{"formula": "hexagonal MgRu6As4", "sg": "P-6m2", "xc": "DFT-r2SCAN", "σ_abs/V for a small spherical nanoparticle in water at λ = 400–700 nm [μm²/μm³]": 14, "σ_abs/V for a small spherical nanoparticle in water at λ = 700–1350 nm [μm²/μm³]": 4.6}